{"compound": "gaseous Mo(tBu)F5", "system": "name: (tert-butyl)pentafluoromolybdenum", "method": "binary-encounter-Bethe (BEB) theory on Hartree-Fock orbitals with an ωB97M-V threshold", "remark": "not checked against measurements; Hartree-Fock's electronic state may differ from DFT's", "total electron-impact ionization cross section at 12 eV [Å²]": 0.154, "total electron-impact ionization cross section at 15 eV [Å²]": 0.497, "total electron-impact ionization cross section at 20 eV [Å²]": 2.71, "total electron-impact ionization cross section at 30 eV [Å²]": 8.31, "total electron-impact ionization cross section at 50 eV [Å²]": 14.2, "total electron-impact ionization cross section at 70 eV [Å²]": 16.4}
{"compound": "gaseous BCl2(OtBu)", "system": "name: (tert-butoxy)dichloroborane", "method": "binary-encounter-Bethe (BEB) theory on Hartree-Fock orbitals with an ωB97M-V threshold", "remark": "not checked against measurements", "total electron-impact ionization cross section at 12 eV [Å²]": 0.121, "total electron-impact ionization cross section at 15 eV [Å²]": 1.33, "total electron-impact ionization cross section at 20 eV [Å²]": 5.32, "total electron-impact ionization cross section at 30 eV [Å²]": 11.6, "total electron-impact ionization cross section at 50 eV [Å²]": 17.2, "total electron-impact ionization cross section at 70 eV [Å²]": 18.6}